First-principles data

According to DFT (r2SCAN), Cd$_{5}$Hg$_{3}$S$_{8}$ [P3m1, No. 156] (+1.6% (11-20) biaxial strain, out-of-plane dimension fixed) has an average nearest-neighbor distance of 2.580 Å, a shortest Hg–X distance (X in the first shell) of 2.591 Å and a longest Hg bond length in the first coordination shell of 2.606 Å.

At the DFT (r2SCAN) level, K$_{3}$MoSe$_{4}$ [I-43m, No. 217] (keeping the K$_{3}$MoS$_{4}$ lattice) shows an average nearest-neighbor distance of 2.661 Å and an average distance from the Se site to its first coordination shell of 2.370 Å.

According to hybrid DFT (HSE06), Cd$_{3}$Zn$_{5}$S$_{6}$Te$_{2}$ [P3m1, No. 156] (+1.6% (0001) biaxial strain, out-of-plane dimension fixed) has an average nearest-neighbor distance of 2.453 Å, a shortest Te–X distance (X in the first shell) of 2.610 Å and a longest Te bond length in the first coordination shell of 2.841 Å.

According to DFT (r2SCAN), CaLaPd$_{2}$As$_{2}$ [P-3m1, No. 164] (-2.25% (0001) biaxial strain, out-of-plane dimension fixed) has an average nearest-neighbor distance of 2.672 Å, a shortest Ca–X distance (X in the first shell) of 3.119 Å and a longest Ca bond length in the first coordination shell of 3.182 Å.

At the hybrid DFT (HSE06) level, ilmenite-type ZnTiO3 [R-3] (+3% biaxial strain in the (0001) plane, other dimensions held) shows an average nearest-neighbor distance of 1.929 Å, a shortest O–X distance (X in the first shell) of 1.893 Å and a longest O bond length in the first coordination shell of 2.324 Å.

At the DFT (PBEsol) level, a 2D sheet of Ga₄TeSeS₂ (+1.5% uniaxial strain along the shortest lattice vector, other dimensions fixed) shows an average nearest-neighbor distance of 2.412 Å, a z$_{max}$ − z$_{min}$ of the atomic positions of 5.006 Å, a shortest Te–X distance (X in the first shell) of 2.619 Å and a longest Te bond length in the first coordination shell of 2.632 Å.

According to DFT (r2SCAN), Ta$_{4}$VW [C2/m, No. 12] (+0.75% [010]/[001] shear strain) has an average nearest-neighbor distance of 2.752 Å, a shortest Ta–X distance (X in the first shell) of 2.750 Å and a longest Ta bond length in the first coordination shell of 3.343 Å.

At the DFT (r2SCAN) level, GaSb [F-43m] (on the lattice of InSb) shows an average nearest-neighbor distance of 2.840 Å and an average distance from the Ga site to its 4 nearest neighbors of 2.840 Å.

At the r2SCAN+D3(BJ) level, orthorhombic MoF$_{6}$ (uniaxial strain ∥ [001]: +1.5%, transverse dimensions constant) shows an average nearest-neighbor distance of 1.836 Å, a shortest Mo–X distance (X in the first shell) of 1.835 Å and a longest Mo bond length in the first coordination shell of 1.840 Å.

According to DFT (r2SCAN), W$_{6}$InSn [Pm-3, No. 200] (keeping the Nb$_{6}$InSn lattice) has an average nearest-neighbor distance of 2.729 Å and an average distance from the W site to its 14 nearest neighbors of 3.082 Å.

According to DFT (r2SCAN), HfTi$_{2}$Cr$_{2}$N$_{5}$ [R3m, No. 160] (-3.6% (10-10) biaxial strain, out-of-plane dimension fixed) has an average nearest-neighbor distance of 2.049 Å, a shortest Cr–X distance (X in the first shell) of 2.010 Å and a longest Cr bond length in the first coordination shell of 2.094 Å.

At the DFT (r2SCAN) level, La$_{2}$YBiTe$_{2}$ [Imm2, No. 44] (uniaxial strain ∥ [001]: +2.4%, transverse dimensions constant) shows an average nearest-neighbor distance of 3.200 Å, a shortest Te–X distance (X in the first shell) of 3.183 Å and a longest Te bond length in the first coordination shell of 3.336 Å.

According to DFT (r2SCAN), KAuCdS$_{2}$ [P2/c, No. 13] (keeping the KAuCdSe$_{2}$ lattice) has an average nearest-neighbor distance of 2.591 Å and an average distance from the S site to its 3 nearest neighbors of 2.541 Å.

According to DFT (r2SCAN), delta-NbNi$_{3}$ (+0.75% [010]/[100] shear strain) has an average nearest-neighbor distance of 2.503 Å, a shortest Ni–X distance (X in the first shell) of 2.492 Å and a longest Ni bond length in the first coordination shell of 2.688 Å.

According to DFT (r2SCAN), MgZnSiAl$_{2}$ [I4mm, No. 107] (keeping the MgZnGaAl$_{2}$ lattice) has an average nearest-neighbor distance of 2.585 Å and an average distance from the Si site to its 5 nearest neighbors of 2.543 Å.

According to rVV10, C6FI2N3O6 [C2] (on the lattice of C6HI2N3O6) has an average nearest-neighbor distance of 1.390 Å and an average distance from the F site to its first coordination shell of 1.316 Å.

At the DFT (r2SCAN) level, Ca$_{2}$Pt$_{2}$In [C2/c, No. 15] (+1.5% (100) biaxial strain, out-of-plane dimension fixed) shows an average nearest-neighbor distance of 2.830 Å, a shortest Ca–X distance (X in the first shell) of 3.071 Å and a longest Ca bond length in the first coordination shell of 3.797 Å.

At the r2SCAN+D3(BJ) level, Pd$_{4}$Te$_{3}$SeBr$_{8}$ [Cm, No. 8] (keeping the Pd$_{4}$Te$_{3}$SeI$_{8}$ lattice) shows an average nearest-neighbor distance of 2.611 Å and an average distance from the Br site to its first coordination shell of 2.827 Å.

At the DFT (r2SCAN) level, Y$_{3}$Pd$_{3}$CdPb$_{2}$ [Amm2, No. 38] (keeping the Y$_{3}$Pd$_{3}$Zn$_{2}$Cd lattice) shows an average nearest-neighbor distance of 2.805 Å and an average distance from the Pb site to its 12 nearest neighbors of 3.087 Å.

According to DFT (r2SCAN), Lu$_{2}$SnTe [I-42d, No. 122] (keeping the In$_{2}$SnTe lattice) has an average nearest-neighbor distance of 2.848 Å and an average distance from the Lu site to its 4 nearest neighbors of 2.875 Å.

At the DFT (r2SCAN) level, Sc$_{6}$AsP$_{2}$Sb$_{3}$ [C2/m, No. 12] (-1.5% (010) biaxial strain, out-of-plane dimension fixed) shows an average nearest-neighbor distance of 2.717 Å, a shortest P–X distance (X in the first shell) of 2.658 Å and a longest P bond length in the first coordination shell of 2.678 Å.

At the hybrid DFT (HSE06) level, Ca$_{2}$ScO$_{3}$F [P4/nmm, No. 129] (keeping the Sr$_{2}$ScO$_{3}$F lattice) shows an average nearest-neighbor distance of 2.176 Å and an average distance from the Ca site to its first coordination shell of 2.425 Å.

At the DFT (PBEsol) level, MnNiTe [R3m] (on the lattice of MnPdTe) shows an average nearest-neighbor distance of 2.679 Å and an average distance from the Ni site to its 8 nearest neighbors of 2.693 Å.

At the r2SCAN+D3(BJ) level, downeyite (SeO$_{2}$) (remark: doubtful: two programs disagree under rev-vdW-DF2) shows an average nearest-neighbor distance of 1.695 Å.